{"formula": "4H-SiC", "sg": "P6₃mc", "case": "under biaxial strain of -1.5% in the (0001) plane", "xc": "DFT-PBEsol", "E(ε) − E(0) [meV atom⁻¹]": 9.059, "mean biaxial stress (tension positive) [GPa]": -9.537}
{"formula": "Ag6STeI2", "sg": "C2", "case": "-0.75% uniaxial strain along [001]", "xc": "PET-OMAD-S (machine-learned potential)", "E(ε) − E(0) [meV atom⁻¹]": 0.071, "uniaxial stress (+ tensile, − compressive) [GPa]": -0.131}
{"formula": "PbFCl-type BiOBr", "case": "uniaxial strain ε = +1.5% along [100]", "xc": "rev-vdW-DF2", "E(ε) − E(0) [meV atom⁻¹]": 1.201, "uniaxial stress (+ tensile, − compressive) [GPa]": 1.215}
{"formula": "Ga₅P₄As", "sg": "R3m", "case": "+3% shear, axes [0001] and [11̄00]", "xc": "DFT-PBEsol", "E(ε) − E(0) [meV atom⁻¹]": 2.594, "shear stress component [GPa]": 1.295}